MoV$_{4}$Ge$_{3}$ in I4/mcm, tetragonal; PET-MAD-S 1.6 (machine-learned potential); lowest zone-center optical phonon frequency (negative if imaginary): 87.52 cm^-1
Zn$_{2}$In$_{2}$Pb$_{3}$P$_{4}$ in P$\bar{3}$m1, trigonal; PET-OMat-S (machine-learned potential); lowest zone-center optical phonon frequency (negative if imaginary): 16.60 cm^-1
MoNbC$_{2}$ in P$\bar{6}$m2, hexagonal; DFT-HSE06; lowest zone-center optical phonon frequency (negative if imaginary): 181.5 cm^-1
Ni$_{2}$TaMg in P4/mmm, tetragonal; DFT-HSE06; lowest zone-center optical phonon frequency (negative if imaginary): 138.5 cm^-1
TlNa$_{2}$PSe$_{4}$ in I$\bar{4}$2m, tetragonal; SevenNet-l3i5 (machine-learned potential); lowest zone-center optical phonon frequency (negative if imaginary): 24.39 cm^-1
Co$_{3}$TiB$_{2}$ in P6/mmm, hexagonal; PET-OMat-S (machine-learned potential); lowest zone-center optical phonon frequency (negative if imaginary): 87.95 cm^-1
GePBr in P6$_{3}$mc, hexagonal; CHGNet 0.3.0+D3(BJ) (machine-learned potential) (remark: doubtful: it relaxed to a cell whose proportions differ from the given one's by over 8%); lowest zone-center optical phonon frequency (negative if imaginary): 16.98 cm^-1
C$_{26}$H$_{10}$N$_{4}$ in P$\bar{1}$, triclinic; PET-OMat-S+D3(BJ) (machine-learned potential); lowest zone-center optical phonon frequency (negative if imaginary): 56.40 cm^-1
Ba$_{2}$Si$_{3}$O$_{8}$ (dibarium trisilicate) in P2$_{1}$, monoclinic, -0.75% biaxial strain in the (001) plane; DFT-PBEsol; lowest zone-center optical phonon frequency (negative if imaginary): 52.77 cm^-1; mean high-frequency relative permittivity: 2.890; polarization-averaged long-wavelength refractive index: 1.700; vs observed: unstrained Ba2Si3O8 (orthorhombic): refractive index 1.625 (single crystal, at 589 nm, middle principal value)
Zn$_{4}$Pb$_{6}$Se$_{4}$TeS$_{5}$ in Pm, monoclinic; PET-MAD-S 1.6 (machine-learned potential); lowest zone-center optical phonon frequency (negative if imaginary): 25.47 cm^-1
Mo$_{2}$LaSi$_{2}$C in P4/mmm, tetragonal; MACE-MPA-0 (machine-learned potential); lowest zone-center optical phonon frequency (negative if imaginary): 103.3 cm^-1
C13H12N2O2 in P-1, at 1 GPa; r2SCAN+D3(BJ); lowest zone-center optical phonon frequency (negative if imaginary): 54.72 cm^-1